DFT results

- Sr2PbO4-type Cd₂SnO₄, Ru-on-Sn substitution, 1 in 4: DFT (r2SCAN) net spin moment of the cell 2.003 μB
- PbCd₇S₈ (Amm2), As-on-S substitution (site 3 of 4), 3.12% As: DFT (PBEsol) net spin moment of the cell 0.998 μB, largest spin moment on one atom 0.183 μB
- CaPbF6 (Fm-3m), In substituting for Pb, 1 in 4: hybrid DFT (HSE06) net spin moment of the cell 1 μB, largest spin moment on one atom 0.157 μB
- AlVO₄ (F4̄3m), Pb-on-Al substitution, 1 in 8: r2SCAN+rVV10 net spin moment of the cell 1 μB, largest spin moment on one atom 0.150 μB
- kesterite-type Cu₂ZnGeTe₄, Mn-on-Zn substitution, 1 in 4: DFT (r2SCAN) net spin moment of the cell 5 μB, largest spin moment on one atom 4.406 μB
- gamma-GaSe (R3m), Fe substituting for Se (site 2 of 2), 1 in 14: r2SCAN+D3(BJ) (remark: doubtful) net spin moment of the cell 2 μB, largest spin moment on one atom 2.646 μB
- ordered CdS₀.₆Se₀.₄ (Cm), P-on-S substitution (site 1 of 2), 1 in 9: DD-RSH-CAM (remark: doubtful) net spin moment of the cell 0.500 μB, largest spin moment on one atom 0.102 μB
- VPt3SSe7 (Pm), neutral Se vacancy (site 6 of 7), 24-atom cell: HISS net spin moment of the cell 3.867 μB, largest spin moment on one atom 1.734 μB
- ZnMnSiO5 (P-1), neutral O vacancy (site 5 of 5), 32-atom cell: DFT (PBEsol) (remark: not the ground state) net spin moment of the cell 14 μB, largest spin moment on one atom 3.230 μB
- ScZn₂BiO₆ (R3), Cu-on-Zn substitution (site 2 of 2), 1 in 8: vdW-DF-cx net spin moment of the cell 1 μB, largest spin moment on one atom 0.583 μB
- Rb₂Sb₂SSe₃ (P1), Bi-on-Se substitution (site 2 of 3), 1 in 12: DFT (PBEsol) net spin moment of the cell 1 μB, largest spin moment on one atom 0.284 μB
- VNbW₂O₁₀ (P4mm), neutral vacancy on the O sublattice (next to 1 Nb), 28-atom cell: DFT (r2SCAN) (remark: doubtful: the moment doesn't fit the electron count, so bands are partly filled on this k-mesh) net spin moment of the cell 1.87 μB, largest spin moment on one atom 0.973 μB